First-principles data

At the PET-OMAD-S (machine-learned potential) level, rhombohedral CSiTaW (R3m) (remark: doubtful: it relaxed to a cell whose proportions differ from the given one's by over 8%) shows a cell volume per atom of 13.2 Å^3/atom.